Compound; Symmetry; System; Functional; Remark; Result
MgZn2O3; #44; +2.4% uniaxial strain along [001], other dimensions held; vdW-DF2; -; "strain energy per atom 3.039 meV/atom; longitudinal stress in uniaxial tension (+) or compression (−) 3.103 GPa"
CoNi2Si6; #71; +1.5% biaxial strain in the (001) plane; RPBE; doubtful: it includes the strain energy of another functional's geometry; strain energy per atom -7.248 meV/atom